Calculated properties

Within DFT-PBEsol, Hf2Zr2Si4Se3S [I4mm] (remark: doubtful: it includes the strain energy of another functional's geometry) is found to have an E_mix (ref. HfZrSi₂S₂ and HfZrSi₂Se₂, both P4mm) of 9.637 meV atom⁻¹.